Computed values

We ran PET-OMat-S (machine-learned potential) on the indium vanadium oxide InVO3 (#161) (uniaxially strained by -3.6% along [0001]) and found that its atomic volume is 11.7 Å³/atom.
When the gadolinium scandium oxide GdScO3 (#62) (+1.6% strain along the [010] axis, no transverse cell relaxation) is calculated with DFT-r2SCAN, the me* is 2.29 m₀.
We ran DFT-r2SCAN on Mn2FePtPd4 intermetallic (#25) (remark: not the ground state) and found that its magnetic moment is 1.64 μB/atom.
We ran DFT-PBEsol on the magnesium cadmium zinc telluride MgCdZn2Te4 (#8) and found that its atomic volume is 30.8 Å³/atom.
When HfVPtSe6 (P3m1) is calculated with PBE+D3(BJ), the N(E) within ~0.2 eV of EF is 0.329 states/eV per atom, the spin polarisation near the Fermi level is 65.24 % and the largest local magnetic moment (spin contribution) is 1.354 Bohr magnetons.
When gamma-InSe is calculated with vdW-DF2, the atomic volume is 34.1 Å³/atom.
We ran DFT-r2SCAN on a sheet of Al3TeSeS and found that its heat of formation is -0.74 eV atom⁻¹.
We ran MACE-MPA-0 (machine-learned potential) on GeSc2SeTe3 (Imm2) (+3% biaxial strain in the (100) plane) and found that its atomic volume is 30.1 Å³/atom.
When theta-Al2O3 (C2/m) (+0.5% uniaxial strain along [010]) is calculated with rigid-ion Morse (force field), the ΔE vs. the undeformed cell is 0.221 meV/atom and the uniaxial stress (+ tensile, − compressive) is 1.526 GPa.
We ran DFT-PBEsol on the iron germanide FeGe2 (#69) (-1% (001) biaxial strain) and found that its atomic volume is 13.6 Å³/atom.
When Mn2Fe5 (R-3m) (+3% uniaxial strain along [0001]) is calculated with DFT-r2SCAN (remark: doubtful), the N(E) within ~0.2 eV of EF is 1.732 states/eV per atom.
We ran DFT-PBE on the tantalum silicide TaSi2 (#139) (remark: without LO-TO splitting) and found that its highest-frequency Γ mode without LO–TO splitting is 338 cm^-1.
We ran DFT-r2SCAN on the titanium vanadium oxide TiV3O8 (#10) (-0.5% (001) biaxial strain) and found that its magnetic moment is 0.25 μB/atom.
We ran DFT-PBEsol on SbO2F (#131) and found that its length of lattice vector a is 3.946 Å, its c-axis lattice parameter is 7.624 Å, its density is 4.832 g/cm3 and its mean nearest-neighbour (NN) spacing is 1.940 Å.
We ran DFT-PBE on BeMg2S2Se (#156) and found that its density is 2.612 g/cm3, its mean nearest-neighbour (NN) spacing is 2.312 Å, its length of lattice vector a is 3.889 Å, its c-axis lattice parameter is 9.742 Å and its average distance from the Mg site to its 4 nearest neighbors is 2.476 Å.
We ran GFN1-xTB (tight binding) on wurtzite Si0.5Ge0.5 (-0.8% (0001) biaxial strain) and found that its ΔE vs. the undeformed cell is 1.568 meV/atom and its average in-plane normal stress (+ tensile, − compressive) is -1.370 GPa.
When a sheet of MoTe2 is calculated with DFT-PBE, the computed min. direct gap is 1.011 eV.
When Al2NP (P3m1) (+2% biaxial strain in the (0001) plane) is calculated with DFT-PBEsol, the wavenumber of the lowest-lying optical phonon at the Brillouin zone centre (negative if imaginary) is 146.4 cm^-1.
When SrTl intermetallic (#221) (in the unit cell of SrCd) is calculated with DFT-PBE, the mean nearest-neighbour (NN) spacing is 3.521 Å and the average distance from the Tl site to its 8 nearest neighbors is 3.521 Å.
We ran DFT-r2SCAN on LiPt (P213) and found that its heat of formation is -0.41 eV atom⁻¹.
When the lanthanum yttrium oxide LaYO3 (#156) (uniaxially strained by +3% along [11-20]) is calculated with GW (G0W0 from PBE), the computed min. direct gap is 5.881 eV.
We ran GW (G0W0 from PBE) on the barium zirconium titanium oxide Ba2ZrTiO6 (#225) (+1.5% biaxial strain in (001), no Poisson relaxation) and found that its computed min. direct gap is 3.651 eV.
We ran HSE06@PBE on HfSiC2 (#156) and found that its computed min. direct gap is 2.013 eV.
We ran LAK on As4AlGaN3P3 (P3m1) and found that its N(E) within ~0.4 eV of EF is 0.190 states/eV per atom.
When TiWCo3Ni3 intermetallic (#25) is calculated with DFT (LDA), the N(E) within ~0.2 eV of EF is 0.663 states/eV per atom and the largest local magnetic moment (spin contribution) is 0.000 Bohr magnetons.
When SnGeSi (#25) (uniaxially strained by +0.75% along [001]) is calculated with DFT-r2SCAN, the length of lattice vector a is 4.130 Å, the b is 4.161 Å, the c-axis lattice parameter is 17.89 Å, the density is 4.741 g/cm3, the mean nearest-neighbour (NN) spacing is 2.515 Å and the shortest Si–X distance (X in the first shell) is 2.427 Å.
We ran PBE+D3(BJ) on SbTaS4 (#8) and found that its shortest Ta–X distance (X in the first shell) is 2.398 Å and its longest Ta bond length in the first coordination shell is 2.508 Å.
We ran PET-OMAD-S (machine-learned potential) on HfWC (P3m1) and found that its wavenumber of the lowest-lying optical phonon at the Brillouin zone centre (negative if imaginary) is 113.3 cm^-1.
When Mg2AgCd intermetallic (#225) (under an applied pressure of 4 GPa) is calculated with DFT-PBEsol, the length of lattice vector a is 6.589 Å, the density is 6.244 g/cm3, the mean nearest-neighbour (NN) spacing is 2.853 Å, the shortest Cd–X distance (X in the first shell) is 2.853 Å, the longest Cd bond length in the first coordination shell is 2.853 Å and the volumetric change is -5.457 %.
When PbSn9 intermetallic (#5) is calculated with PET-OMat-S (machine-learned potential), the heat of formation is 0.04 eV atom⁻¹.
When the cadmium zinc selenide CdZn5Se6 (#156) (in the unit cell of CdZn5S6) is calculated with Stillinger-Weber (force field), the G_Hill is 51.74 GPa, the polycrystalline Young's modulus (Hill) is 139.6 GPa, the elastic stiffness constant C11 is 205.6 GPa, the elastic stiffness constant C12 is 113.8 GPa, the elastic stiffness constant C13 is 122.9 GPa and the elastic stiffness constant C33 is 269.4 GPa.
We ran SCAN on HgCdSeTe (#160) (in the unit cell of HgZnSeTe) and found that its N(E) within ~0.2 eV of EF is 0.428 states/eV per atom and its mean magnitude of the group velocity on the Fermi surface is 6.175 10⁵ m/s.